Q: What does BEEF-vdW give for triclinic Hf2S4Se2Ta (space group #2)?
A: The density of states within about 0.4 eV of the Fermi level is 0.308 states/eV per atom.

Task: estimate the GGA-PBEsol result for the (10-11) surface of Nb7Fe6 (space group R-3m) (8.4 Å film).
Answer: net moment 0.56 μB/atom

Task: estimate the GGA-PBEsol result for BaAgF6 (space group C2/m).
Answer: elastic Debye temperature 249.5 K

Task: estimate the r²SCAN result for a Sc_Zn^{0} center in orthorhombic PtScZn (space group #63) (36-atom supercell).
Answer: density of states within about 0.4 eV of the Fermi level 0.472 states/eV per atom

Task: estimate the HSEsol result for the (11-20) surface of LaIrSbO6 (space group P312) (7.9 Å film).
Answer: net moment 0.11 μB/atom

Task: estimate the r2SCAN+D3(BJ)+SOC result for the (11-20) surface of rhombohedral AsClSr2 (space group #166) (slab thickness = 11.1 Å).
Answer: electron affinity 2.43 eV

Task: estimate the HSE result for orthorhombic Ba2Se3Sr2Te (space group #47) (remark: doubtful: it includes the strain energy of another functional's geometry).
Answer: energy of mixing from Ba4Se3Te and Sr4Se3Te in the Pmmm structure 32.85 meV/atom

Q: What does GGA-PBEsol give for the (100) surface of CaAg2GeSi (space group I4mm) (4.3 Å film)?
A: The surface energy is 1.06 J/m2.

Task: estimate the HISS result for the (100) surface of tetragonal Ni3Sb (space group #139) (slab thickness = 3.7 Å) (remark: doubtful: it includes the strain energy of another functional's geometry).
Answer: surface energy 1.86 J/m2

Q: What does N12 give for monoclinic Al2CaO5Sr (space group #8) (remark: doubtful: it includes the strain energy of another functional's geometry)?
A: The energy of mixing from Ca2Al2O5 and Sr2Al2O5 in the Ima2 structure is 13.78 meV/atom.

Q: What does r²SCAN give for the (100) surface of monoclinic Ge3NbSiTi (space group #5) (slab thickness = 6.4 Å)?
A: The mean distance to the nearest neighbour is 2.597 Å, the distance between the film's outermost nuclei is 4.560 Å and the shortest distance between two atoms is 2.525 Å.

Q: What does SOGGA give for the (001) surface of Nb2V2C3 (space group C2/m) (5.0 Å film)?
A: The work function is 3.96 eV.